[CHGNet 0.3.0 (machine-learned potential)] ordered Sc₀.₅Al₀.₅N (C2/m), ε_biax = +2% in the (001) plane: average volume per atom = 10.3 Å3/atom
[r2SCAN] ordered Sr₀.₅Ca₀.₅ZrO₃ (P4/mmm): average volume per atom = 14.1 Å3/atom